We ran a learned potential, on a structure that it relaxed and DFT didn't on spinel ZnGa2O4 (partner: Ni(111)) and found that its work of adhesion to Ni(111) by a learned potential, on a structure that it relaxed and DFT didn't is 1.27 J/m², its wetting ratio with Ni(111) by a learned potential, on a structure that it relaxed and DFT didn't is 0.27 and its energy of the interface with Ni(111) by a learned potential, on a structure that it relaxed and DFT didn't is 2.67 J/m².